DFT results

| formula | symmetry | system | functional | lowest optical phonon at the zone centre (negative if imaginary) [cm⁻¹] |
|---|---|---|---|---|
| TiO | P6̄2m, #189 | +1.5% biaxial strain in the (0001) plane | r2SCAN | 251.7 |